Compound & Space group & Functional & Result & experiment \\
\hline
Nb$_{5}$Rh$_{3}$O & No. 193 & r2SCAN meta-GGA & theoretical bandgap 0.00 eV & - \\
Ba2CoWO6 & Fm-3m & constrained RPA (on PBEsol's bands without spin) & constrained-RPA on-site interaction U for the frontier d manifold 3.1 eV; cRPA Hund's coupling J for the frontier d bands 0.50 eV; cRPA U/W ratio of the frontier d bands 1.70; ratio of the intersite electron-transfer energy cost to the hopping-induced orbital broadening 2.19 & - \\
CsAuI$_{2}$ & No. 121 & r²SCAN+rVV10 & net magnetization 0.00 μB per atom & - \\
NaZnN & P4/nmm & r2SCAN meta-GGA & theoretical density 4.51 g/cm3; energy above the convex hull of competing phases 70 meV per atom; atomization energy per atom 2.49 eV per atom & - \\
RbCuMnF$_{6}$ & No. 119 & r²SCAN+U & net magnetization 0.33 μB per atom & - \\
LuNiPb & P-62m & r2SCAN meta-GGA & rigidity modulus 52 GPa; Young's modulus 132 GPa & - \\
Cs$_{2}$AgF$_{6}$ & No. 36 & r²SCAN+rVV10 & formation energy -2.08 eV per atom & - \\
Na$_{2}$CoO$_{3}$ & No. 63 & HSE06 hybrid DFT & volume per atom 15.9 Å^3/atom & - \\
MgNi$_{2}$Co$_{2}$O$_{5}$ & No. 166 & HSE06 hybrid DFT & Heyd–Scuseria–Ernzerhof (HSE06) energy gap E$_{g}$ 3.91 eV & - \\
KPtBi & No. 198 & r2SCAN meta-GGA & volume per atom 32.2 Å^3/atom & - \\
beta-NiUO$_{4}$ & - & r²SCAN+U & volume per atom 12.1 Å^3/atom & - \\
α-germanium selenide & - & GGA-PBE & theoretical density 5.11 g/cm3; energy above the convex hull of competing phases -26 meV per atom; atomization energy per atom 3.40 eV per atom & density 5.52 g/cm³ (orthorhombic), cohesive energy 642 kJ/mol (heats of formation) \\